Computed values

compound & case & theory & shortest bond from adsorbate V to surface Cu [angstrom] & shortest bond from adsorbate Cl to surface Cu [angstrom] & maximum change in V–Cl bond length upon adsorption [angstrom] \\
\hline
VCl₄ adsorbate on the clean (111) surface of copper & coverage 1.14 per nm², intact & r2SCAN+rVV10 & 2.49 & 2.33 & 0.359 \\